r²SCAN ΔSCF on HSE06 geometries run on polar-oriented GaN with SiO2 overlayers, N atom (bonded to 1 Ge at 1.89 Å and 3 Ga at 1.91 to 1.98 Å; bonded to the added Ge; 1.6 Å into the GaN from the interface at the Ga face (0001) of GaN) at a Ga dangling bond (backed by three N) with Ge in place of the Ga (charge +1; spin moment 1 μB; 0.7 Å into the GaN from the interface at the Ga face (0001) of GaN) in a stack (remark: atoms' shifts narrowly missed their lab check; one small model of the interface; the mean of any spin-split line) finished: N 1s chemical shift relative to the same atom in the absence of the defect = 1.03 eV